DFT results

Within RPBE//r²SCAN+rVV10, the etch step (*Si)2SiF2 + H2O(g) → (*Si)SiF2(OH) + *SiH (H2O breaking the Si-Si back bond; once the site has reacted with 1 F2) on Si(111) with a monolayer of F (one on each outermost Si atom) (in-plane cell area of 1.15 nm²) (remark: not checked against measurements; an adsorbed atom starts beneath the surface) is found to have an adsorption energy before reaction (negative if bound) of 0.09 eV and a reaction energy (from the separated reactants to the product, at the best site found) of -0.41 eV.
The ligand transfer F* + SiHCl(CH3)2 → Cl* + SiHF(CH3)2, which hands Cl to a top Si atom (originally bonded to 3 O and 1 F) on α-cristobalite SiO₂(101) at a surface fluorine density of 4.9 nm⁻² (cell area 1.63 nm²) was studied in r²SCAN+rVV10 (remark: not checked against measurements), where its adsorption energy before reaction (negative if bound) equals -0.41 eV, its reaction energy (from the separated reactants to the separated products) equals 0.14 eV, its reaction energy (from the separated reactants to the adsorbed products, before desorption) equals -0.15 eV and its desorption energy of the gaseous product equals 0.29 eV.
The reaction SiH4(g) + Cl* → H* + SiH3Cl(g) (exchange with a surface group; the two bonds swap partners) at a surface Si atom on Cl-covered Si0.5Ge0.5(001)-2×1, strained to the lattice of Si (−2.0%) (2.36 nm² cell) was studied in ωB97M-V//r²SCAN+rVV10 with a CCSD(T) cluster correction (remark: not checked against measurements; one random arrangement of the alloy), where its adsorption energy before reaction (negative if bound) equals -0.15 eV, its reaction energy (from the separated reactants to the separated products) equals -0.04 eV, its reaction energy (from the separated reactants to the adsorbed products, before desorption) equals -0.19 eV and its desorption energy of the gaseous product equals 0.15 eV.